When orthorhombic VPdAu [Pmmn] (element: Pd) is calculated with r2SCAN, initial state alone, the mean initial-state estimate of the Pd 3d5/2 binding energy is 335.78 eV and the range of the initial-state estimates of Pd 3d5/2 over the sites is 0.00 eV.